{"formula": "SrTiNb2O8", "sg": "C2/m", "xc": "GGA-PBEsol", "K_0 [GPa]": 50}
{"formula": "Ga2In4Sb3As3", "sg": "P3m1, no. 156", "xc": "r²SCAN", "volume [Å^3/atom]": 29.8}